Calculated properties

With r2SCAN+rVV10 shifted to the HSE06 gap, we obtain for V4S9Br4 (P4/nmm) a zero-frequency electronic refractive index of 2.49, an ε_inf of 6.18, a refractive index at 589 nm of 2.73, a long-wavelength refractive-index anisotropy of 0.410, an optical anisotropy Δn (589 nm) of 1.180 and a direct absorption edge (α = 1 μm⁻¹) of 1.77 eV.

With r2SCAN+U, we obtain for Ba2FeSnO6 (Fm-3m) a ħω_p of 1.77 eV, an rms Fermi velocity ⟨v_F²⟩^(1/2) of 2.66 ×10⁵ m/s, a ρ0λ product of 49.6 ×10⁻¹⁶ Ω m² and a spin polarization of the current of 100 %.